Relaxed structures from a DFT study of NbI5 adsorbed on Si-terminated NbSi2(10-12) precovered with 7.8 Cl per nm²

They can include metastable forms and reference structures, such as a clean host or a free molecule. Learned potentials proposed many of the starting structures, and made any amorphous part.

A slab (Cl12I5Nb28Si60, net moment 0.8 μB), relaxed in rev-vdW-DF2 with the first 45 atoms held:
105
Lattice="14.3393 0 0 -4.658 10.7008 0 0 0 30" pbc="T T F"
Si 10.837 1.617 6
Si 6.56 2.243 6.037
Si -0.275 5.184 6
Si 9.787 5.81 6.037
Si 2.952 8.751 6
Si -1.325 9.377 6.037
Si 13.782 0.504 6.487
Si 2.67 4.071 6.487
Si 5.897 7.638 6.487
Nb 8.364 0.541 6.881
Si 4.105 1.081 6.863
Nb 11.592 4.108 6.881
Si 7.332 4.648 6.863
Nb 0.479 7.674 6.881
Si 10.559 8.215 6.863
Nb 0.284 2.986 7.313
Nb 3.511 6.553 7.313
Nb 6.738 10.12 7.313
Nb 1.702 0.082 7.744
Nb 4.929 3.648 7.744
Nb 8.156 7.215 7.744
Si 9.119 3.031 7.763
Si -1.993 6.598 7.763
Si 1.234 10.165 7.763
Si 12.238 1.901 8.138
Si 1.126 5.468 8.138
Si 4.353 9.035 8.138
Si 6.803 2.023 8.588
Si 2.526 2.649 8.626
Si 10.03 5.59 8.588
Si 5.753 6.216 8.626
Si -1.082 9.157 8.588
Si 8.981 9.783 8.626
Si 9.748 0.911 9.076
Si -1.364 4.478 9.076
Si 1.863 8.045 9.076
Nb 4.331 0.947 9.47
Si 0.071 1.487 9.451
Nb 7.558 4.514 9.47
Si 3.298 5.054 9.451
Nb 10.785 8.081 9.47
Si 6.525 8.621 9.451
Nb 10.589 3.393 9.901
Nb -0.523 6.96 9.901
Nb 2.704 10.526 9.901
Nb 11.998 0.481 10.35
Si 5.09 3.414 10.317
Nb 0.913 4.065 10.338
Nb 4.12 7.636 10.28
Si -2.803 10.588 10.348
Si 8.352 7.058 10.356
Si 8.208 2.262 10.701
Si 11.421 5.854 10.682
Si 0.346 9.432 10.707
Si 1.752 6.66 11.114
Si 4.917 10.169 11.117
Si 5.942 5.979 11.164
Si 2.733 2.418 11.281
Si 12.821 3.014 11.331
Si 9.192 9.57 11.289
Si 8.937 4.961 11.639
Si -2.188 8.498 11.761
Si 5.753 1.319 11.856
Nb 3.584 4.98 11.936
Nb 0.346 1.399 12.05
Si 10.409 1.976 12.046
Si -0.776 5.381 12.026
Nb 6.691 8.507 11.962
Si 2.549 9.014 12.132
Nb 3.415 0.153 12.428
Nb 6.608 3.792 12.368
Nb 9.795 7.293 12.612
Si 4.373 7.403 12.84
Nb 0.175 7.911 12.803
Nb 8.08 0.801 12.874
Nb 11.127 4.49 12.866
Si 1.293 4.662 12.948
Si 11.45 0.16 13.105
Si 7.342 6.329 13.109
Si 4.279 2.789 13.227
Si -3.628 10.023 13.301
Si -2.119 6.751 13.444
Si 8.916 3.193 13.469
Si 1.087 10.238 13.689
Si 2.295 6.68 13.867
Si 4.875 9.521 13.852
Si 13.083 1.376 14.209
Cl 1.061 2.916 14.228
Cl 6.459 5.147 14.715
Cl 9.57 8.778 14.72
Cl 9.781 5.634 14.792
Cl 12.208 3.33 14.884
Cl -2.089 10.604 14.887
Cl -1.003 7.419 15.149
Cl 4.294 2.697 15.334
I 8.591 1.871 15.633
Cl 1.199 10.155 15.803
Cl 2.608 6.271 15.907
Cl 5.274 9.075 15.879
Cl 13.532 0.836 16.188
I 5.6 6.272 18.365
I 9.507 4.595 18.576
I 6.048 2.088 18.835
Nb 7.054 4.413 19.468
I 7.041 4.704 22.072

A slab (Cl12I5Nb28Si60), relaxed in rev-vdW-DF2 with the first 45 atoms held:
105
Lattice="14.3393 0 0 -4.658 10.7008 0 0 0 30" pbc="T T F"
Si 10.837 1.617 6
Si 6.56 2.243 6.037
Si -0.275 5.184 6
Si 9.787 5.81 6.037
Si 2.952 8.751 6
Si -1.325 9.377 6.037
Si 13.782 0.504 6.487
Si 2.67 4.071 6.487
Si 5.897 7.638 6.487
Nb 8.364 0.541 6.881
Si 4.105 1.081 6.863
Nb 11.592 4.108 6.881
Si 7.332 4.648 6.863
Nb 0.479 7.674 6.881
Si 10.559 8.215 6.863
Nb 0.284 2.986 7.313
Nb 3.511 6.553 7.313
Nb 6.738 10.12 7.313
Nb 1.702 0.082 7.744
Nb 4.929 3.648 7.744
Nb 8.156 7.215 7.744
Si 9.119 3.031 7.763
Si -1.993 6.598 7.763
Si 1.234 10.165 7.763
Si 12.238 1.901 8.138
Si 1.126 5.468 8.138
Si 4.353 9.035 8.138
Si 6.803 2.023 8.588
Si 2.526 2.649 8.626
Si 10.03 5.59 8.588
Si 5.753 6.216 8.626
Si -1.082 9.157 8.588
Si 8.981 9.783 8.626
Si 9.748 0.911 9.076
Si -1.364 4.478 9.076
Si 1.863 8.045 9.076
Nb 4.331 0.947 9.47
Si 0.071 1.487 9.451
Nb 7.558 4.514 9.47
Si 3.298 5.054 9.451
Nb 10.785 8.081 9.47
Si 6.525 8.621 9.451
Nb 10.589 3.393 9.901
Nb -0.523 6.96 9.901
Nb 2.704 10.526 9.901
Nb 12.004 0.492 10.282
Si 5.084 3.431 10.327
Nb 0.906 4.064 10.331
Nb 4.128 7.632 10.284
Si -2.815 10.596 10.342
Si 8.355 7.018 10.365
Si 8.201 2.301 10.694
Si 11.404 5.848 10.693
Si 0.332 9.42 10.701
Si 1.752 6.665 11.127
Si 4.954 10.2 11.121
Si 12.833 3.058 11.22
Si 5.949 5.976 11.188
Si 9.182 9.545 11.245
Si 2.688 2.435 11.317
Si 8.923 4.893 11.718
Si 5.701 1.321 11.757
Si -2.205 8.495 11.777
Nb 0.24 1.357 12.015
Nb 3.578 4.984 11.954
Si -0.768 5.381 12.034
Nb 6.719 8.53 11.993
Si 2.57 8.994 12.133
Si 10.374 1.852 12.15
Nb 3.359 0.171 12.431
Nb 6.601 3.768 12.406
Nb 9.771 7.302 12.637
Nb 7.963 0.791 12.776
Nb 11.155 4.44 12.835
Nb 0.163 7.897 12.819
Si 12.154 0.284 12.889
Si 4.42 7.509 12.871
Si 1.292 4.692 12.987
Si 7.342 6.32 13.129
Si 4.247 2.78 13.246
Si -3.676 9.99 13.281
Si -2.133 6.716 13.447
Si 1.001 10.232 13.508
Si 8.898 3.032 13.674
Si 5.21 9.951 13.74
Si 2.342 6.759 13.891
Si 12.362 2.421 13.954
Cl 0.752 2.849 14.177
Cl 6.485 5.138 14.734
Cl 9.909 5.705 14.749
Cl 9.512 8.86 14.769
Cl -2.132 10.621 14.878
Cl 6.762 0.406 15.131
Cl -1.009 7.41 15.133
Cl 4.07 2.791 15.341
Cl 9.07 2.835 15.767
Cl 5.511 9.464 15.767
Cl 2.675 6.431 15.934
Cl 12.505 1.83 15.966
I 1.579 1.641 18.214
I -0.407 9.731 18.187
I -3.045 7.109 18.287
I 8.654 9.696 18.464
Nb -3.021 9.743 18.937
I -2.883 9.781 21.537

A slab (Cl12I5Nb28Si60), relaxed in rev-vdW-DF2 with the first 45 atoms held:
105
Lattice="14.3393 0 0 -4.658 10.7008 0 0 0 30" pbc="T T F"
Si 10.837 1.617 6
Si 6.56 2.243 6.037
Si -0.275 5.184 6
Si 9.787 5.81 6.037
Si 2.952 8.751 6
Si -1.325 9.377 6.037
Si 13.782 0.504 6.487
Si 2.67 4.071 6.487
Si 5.897 7.638 6.487
Nb 8.364 0.541 6.881
Si 4.105 1.081 6.863
Nb 11.592 4.108 6.881
Si 7.332 4.648 6.863
Nb 0.479 7.674 6.881
Si 10.559 8.215 6.863
Nb 0.284 2.986 7.313
Nb 3.511 6.553 7.313
Nb 6.738 10.12 7.313
Nb 1.702 0.082 7.744
Nb 4.929 3.648 7.744
Nb 8.156 7.215 7.744
Si 9.119 3.031 7.763
Si -1.993 6.598 7.763
Si 1.234 10.165 7.763
Si 12.238 1.901 8.138
Si 1.126 5.468 8.138
Si 4.353 9.035 8.138
Si 6.803 2.023 8.588
Si 2.526 2.649 8.626
Si 10.03 5.59 8.588
Si 5.753 6.216 8.626
Si -1.082 9.157 8.588
Si 8.981 9.783 8.626
Si 9.748 0.911 9.076
Si -1.364 4.478 9.076
Si 1.863 8.045 9.076
Nb 4.331 0.947 9.47
Si 0.071 1.487 9.451
Nb 7.558 4.514 9.47
Si 3.298 5.054 9.451
Nb 10.785 8.081 9.47
Si 6.525 8.621 9.451
Nb 10.589 3.393 9.901
Nb -0.523 6.96 9.901
Nb 2.704 10.526 9.901
Nb 12.001 0.498 10.269
Si 5.084 3.434 10.32
Nb 0.902 4.07 10.334
Si 8.332 6.989 10.329
Nb 4.124 7.626 10.283
Si -2.809 10.6 10.339
Si 8.207 2.3 10.691
Si 11.401 5.862 10.694
Si 0.342 9.418 10.7
Si 1.747 6.663 11.135
Si 4.961 10.204 11.122
Si 12.854 3.087 11.201
Si 5.959 5.977 11.201
Si 9.165 9.561 11.228
Si 2.686 2.439 11.321
Si 5.715 1.325 11.748
Si 8.963 4.889 11.825
Si -2.173 8.502 11.759
Nb 0.234 1.361 12.03
Nb 3.581 4.989 11.954
Nb 6.711 8.503 11.984
Si -0.779 5.425 12.054
Si 2.565 8.996 12.13
Si 10.387 1.837 12.198
Nb 3.368 0.187 12.428
Nb 6.608 3.772 12.384
Nb 9.805 7.369 12.434
Si 12.181 0.096 12.843
Nb 7.977 0.798 12.783
Nb 0.152 7.911 12.828
Nb 11.227 4.419 12.912
Si 4.402 7.48 12.869
Si 1.288 4.668 12.982
Si 7.432 6.33 13.12
Si 4.261 2.788 13.244
Si -3.674 9.957 13.256
Si -2.228 6.753 13.494
Si 1.005 10.249 13.505
Si 8.884 3.056 13.696
Si 5.136 9.849 13.732
Si 12.442 2.21 13.753
Si 2.316 6.739 13.895
Cl 0.788 2.86 14.199
Cl 6.581 5.143 14.714
Cl 9.672 8.644 14.747
Cl -2.132 10.683 14.851
Cl 6.769 0.415 15.127
Cl -1.058 7.545 15.114
Cl 4.095 2.836 15.347
Cl 11.511 4.808 15.334
Cl 12.466 1.667 15.778
Cl 8.913 2.979 15.79
Cl 5.448 9.418 15.764
Cl 2.661 6.413 15.934
I 1.355 1.321 18.121
I -0.216 9.901 18.071
I 6.412 2.312 18.575
Nb 3.849 1.648 19.1
I 3.331 4.306 19.136
I 3.727 1.078 21.641

A slab (Cl12I5Nb28Si60, net moment 0.8 μB), relaxed in rev-vdW-DF2 with the first 45 atoms held:
105
Lattice="14.3393 0 0 -4.658 10.7008 0 0 0 30" pbc="T T F"
Si 10.837 1.617 6
Si 6.56 2.243 6.037
Si -0.275 5.184 6
Si 9.787 5.81 6.037
Si 2.952 8.751 6
Si -1.325 9.377 6.037
Si 13.782 0.504 6.487
Si 2.67 4.071 6.487
Si 5.897 7.638 6.487
Nb 8.364 0.541 6.881
Si 4.105 1.081 6.863
Nb 11.592 4.108 6.881
Si 7.332 4.648 6.863
Nb 0.479 7.674 6.881
Si 10.559 8.215 6.863
Nb 0.284 2.986 7.313
Nb 3.511 6.553 7.313
Nb 6.738 10.12 7.313
Nb 1.702 0.082 7.744
Nb 4.929 3.648 7.744
Nb 8.156 7.215 7.744
Si 9.119 3.031 7.763
Si -1.993 6.598 7.763
Si 1.234 10.165 7.763
Si 12.238 1.901 8.138
Si 1.126 5.468 8.138
Si 4.353 9.035 8.138
Si 6.803 2.023 8.588
Si 2.526 2.649 8.626
Si 10.03 5.59 8.588
Si 5.753 6.216 8.626
Si -1.082 9.157 8.588
Si 8.981 9.783 8.626
Si 9.748 0.911 9.076
Si -1.364 4.478 9.076
Si 1.863 8.045 9.076
Nb 4.331 0.947 9.47
Si 0.071 1.487 9.451
Nb 7.558 4.514 9.47
Si 3.298 5.054 9.451
Nb 10.785 8.081 9.47
Si 6.525 8.621 9.451
Nb 10.589 3.393 9.901
Nb -0.523 6.96 9.901
Nb 2.704 10.526 9.901
Si 5.088 3.398 10.31
Nb 0.904 4.059 10.338
Si 8.358 7.064 10.34
Nb 4.122 7.64 10.296
Nb 12 0.479 10.369
Si -2.811 10.587 10.354
Si 8.209 2.258 10.709
Si 11.427 5.845 10.67
Si 0.352 9.431 10.687
Si 5.899 5.948 11.141
Si 1.748 6.65 11.109
Si 4.918 10.127 11.093
Si 2.719 2.408 11.241
Si 12.812 3.01 11.345
Si 9.256 9.626 11.263
Si 8.966 4.929 11.612
Si -2.147 8.516 11.732
Si 5.787 1.294 11.809
Si 10.373 2.083 12.037
Nb 3.562 4.971 11.96
Si -0.79 5.39 12.032
Nb 0.342 1.389 12.079
Nb 6.761 8.513 12.072
Si 2.555 8.993 12.103
Nb 3.465 0.181 12.379
Nb 6.599 3.756 12.371
Nb 9.722 7.327 12.573
Nb 0.174 7.923 12.801
Nb 8.104 0.795 12.889
Nb 11.108 4.522 12.883
Si 1.259 4.635 12.941
Si 4.397 7.37 12.87
Si 7.344 6.185 13.005
Si 11.149 0.213 13.09
Si 4.276 2.77 13.088
Si -3.525 9.952 13.33
Si -2.14 6.795 13.432
Si 8.886 3.22 13.518
Si 1.153 10.204 13.696
Si 2.283 6.655 13.85
Si 4.708 9.466 13.953
Si 12.925 1.297 14.193
Cl 0.941 2.939 14.245
Cl 8.189 8.621 14.221
Cl 3.7 1.478 14.739
Cl 6.518 5.204 14.75
Cl 9.87 5.852 14.801
Cl 12.145 3.325 14.89
Cl -0.932 7.331 15.129
Cl -3.224 9.642 15.399
I 8.565 1.874 15.658
Cl 1.315 9.994 15.814
Cl 2.576 6.225 15.892
Cl 5.148 9.049 15.959
Cl 13.166 0.721 16.193
I 4.693 3.541 17.716
I 8.589 5.126 18.372
Nb 6.771 3.489 19.296
I 7.691 1.04 19.47
I 6.04 4.293 21.678

A slab (Cl12I5Nb28Si60), relaxed in rev-vdW-DF2 with the first 45 atoms held:
105
Lattice="14.3393 0 0 -4.658 10.7008 0 0 0 30" pbc="T T F"
Si 10.837 1.617 6
Si 6.56 2.243 6.037
Si -0.275 5.184 6
Si 9.787 5.81 6.037
Si 2.952 8.751 6
Si -1.325 9.377 6.037
Si 13.782 0.504 6.487
Si 2.67 4.071 6.487
Si 5.897 7.638 6.487
Nb 8.364 0.541 6.881
Si 4.105 1.081 6.863
Nb 11.592 4.108 6.881
Si 7.332 4.648 6.863
Nb 0.479 7.674 6.881
Si 10.559 8.215 6.863
Nb 0.284 2.986 7.313
Nb 3.511 6.553 7.313
Nb 6.738 10.12 7.313
Nb 1.702 0.082 7.744
Nb 4.929 3.648 7.744
Nb 8.156 7.215 7.744
Si 9.119 3.031 7.763
Si -1.993 6.598 7.763
Si 1.234 10.165 7.763
Si 12.238 1.901 8.138
Si 1.126 5.468 8.138
Si 4.353 9.035 8.138
Si 6.803 2.023 8.588
Si 2.526 2.649 8.626
Si 10.03 5.59 8.588
Si 5.753 6.216 8.626
Si -1.082 9.157 8.588
Si 8.981 9.783 8.626
Si 9.748 0.911 9.076
Si -1.364 4.478 9.076
Si 1.863 8.045 9.076
Nb 4.331 0.947 9.47
Si 0.071 1.487 9.451
Nb 7.558 4.514 9.47
Si 3.298 5.054 9.451
Nb 10.785 8.081 9.47
Si 6.525 8.621 9.451
Nb 10.589 3.393 9.901
Nb -0.523 6.96 9.901
Nb 2.704 10.526 9.901
Nb 12.008 0.486 10.348
Nb 0.885 4.064 10.279
Si 8.306 6.988 10.336
Nb 4.115 7.612 10.307
Si -2.788 10.588 10.314
Si 5.122 3.444 10.352
Si 8.192 2.291 10.713
Si 11.454 5.838 10.704
Si 0.295 9.446 10.673
Si 5.998 5.99 11.136
Si 12.841 3.097 11.157
Si 1.781 6.657 11.151
Si 9.156 9.537 11.248
Si 4.972 10.232 11.213
Si 2.721 2.45 11.25
Si 5.702 1.309 11.666
Si 8.992 4.9 11.699
Si -2.205 8.522 11.717
Nb 0.318 1.393 11.949
Nb 3.551 4.964 12.011
Si 10.339 1.842 12.12
Nb 6.729 8.441 12.072
Si 2.379 9.017 12.093
Si -0.564 5.423 12.18
Nb 3.368 0.201 12.424
Nb 9.805 7.315 12.409
Nb 6.602 3.759 12.524
Nb 0.072 7.955 12.749
Nb 7.878 0.91 12.88
Si 1.226 3.815 12.862
Nb 11.304 4.411 12.94
Si 12.378 0.904 12.954
Si 4.433 8.872 13.128
Si -3.626 9.992 13.246
Si 4.141 2.715 13.291
Si 7.559 6.171 13.359
Si -2.173 6.76 13.373
Si 9.077 3.194 13.649
Si 5.127 6.366 13.59
Si 1.723 6.124 13.705
Si 0.964 10.243 13.684
Si -0.906 2.976 13.802
Cl 7.213 9.926 14.23
Cl 6.453 2.303 14.631
Cl 9.924 8.55 14.712
Cl 2.462 0.098 14.845
Cl 4.148 10.125 14.899
Cl -1.16 7.658 15.043
Cl 3.47 3.064 15.268
Cl 11.484 4.917 15.486
Cl 4.791 6.736 15.655
Cl -0.518 2.457 15.804
Cl 1.54 5.762 15.772
Cl 0.998 10.118 15.793
I 8.067 6.041 16.117
I 9.427 2.447 16.263
Nb 10.296 4.883 17.611
I 11.116 7.333 18.269
I 12.176 3.513 18.899
I 8.398 4.455 19.459

A slab (Cl12Nb27Si60), relaxed in rev-vdW-DF2 with the first 45 atoms held:
99
Lattice="14.3393 0 0 -4.658 10.7008 0 0 0 30" pbc="T T F"
Si 10.837 1.617 6
Si 6.56 2.243 6.037
Si -0.275 5.184 6
Si 9.787 5.81 6.037
Si 2.952 8.751 6
Si -1.325 9.377 6.037
Si 13.782 0.504 6.487
Si 2.67 4.071 6.487
Si 5.897 7.638 6.487
Nb 8.364 0.541 6.881
Si 4.105 1.081 6.863
Nb 11.592 4.108 6.881
Si 7.332 4.648 6.863
Nb 0.479 7.674 6.881
Si 10.559 8.215 6.863
Nb 0.284 2.986 7.313
Nb 3.511 6.553 7.313
Nb 6.738 10.12 7.313
Nb 1.702 0.082 7.744
Nb 4.929 3.648 7.744
Nb 8.156 7.215 7.744
Si 9.119 3.031 7.763
Si -1.993 6.598 7.763
Si 1.234 10.165 7.763
Si 12.238 1.901 8.138
Si 1.126 5.468 8.138
Si 4.353 9.035 8.138
Si 6.803 2.023 8.588
Si 2.526 2.649 8.626
Si 10.03 5.59 8.588
Si 5.753 6.216 8.626
Si -1.082 9.157 8.588
Si 8.981 9.783 8.626
Si 9.748 0.911 9.076
Si -1.364 4.478 9.076
Si 1.863 8.045 9.076
Nb 4.331 0.947 9.47
Si 0.071 1.487 9.451
Nb 7.558 4.514 9.47
Si 3.298 5.054 9.451
Nb 10.785 8.081 9.47
Si 6.525 8.621 9.451
Nb 10.589 3.393 9.901
Nb -0.523 6.96 9.901
Nb 2.704 10.526 9.901
Nb 12.004 0.491 10.281
Si 5.084 3.431 10.327
Nb 0.906 4.064 10.33
Nb 4.128 7.632 10.283
Si -2.814 10.596 10.343
Si 8.355 7.018 10.365
Si 8.201 2.301 10.693
Si 11.404 5.848 10.693
Si 0.331 9.419 10.703
Si 1.751 6.666 11.126
Si 4.954 10.2 11.119
Si 12.834 3.058 11.22
Si 5.949 5.976 11.187
Si 2.687 2.435 11.318
Si 9.185 9.546 11.25
Si 8.925 4.892 11.718
Si 5.7 1.322 11.756
Si -2.208 8.498 11.782
Nb 0.241 1.357 12.016
Nb 3.578 4.985 11.953
Si -0.769 5.38 12.033
Nb 6.719 8.53 11.993
Si 10.374 1.851 12.148
Si 2.57 8.992 12.131
Nb 3.358 0.172 12.436
Nb 6.601 3.768 12.404
Nb 9.769 7.301 12.638
Nb 7.962 0.79 12.773
Nb 11.156 4.437 12.836
Nb 0.162 7.896 12.822
Si 12.153 0.282 12.886
Si 4.423 7.508 12.868
Si 1.292 4.695 12.986
Si 7.342 6.319 13.127
Si 4.246 2.782 13.246
Si -3.67 9.998 13.295
Si -2.135 6.716 13.445
Si 1.002 10.233 13.503
Si 8.898 3.03 13.671
Si 5.21 9.951 13.739
Si 2.346 6.76 13.889
Si 12.364 2.416 13.958
Cl 0.748 2.856 14.175
Cl 6.487 5.138 14.732
Cl 9.914 5.705 14.752
Cl 9.517 8.862 14.771
Cl -2.123 10.63 14.893
Cl 6.758 0.404 15.13
Cl -1.025 7.401 15.145
Cl 4.064 2.81 15.338
Cl 9.071 2.831 15.762
Cl 5.511 9.465 15.762
Cl 2.692 6.44 15.928
Cl 12.512 1.807 15.964
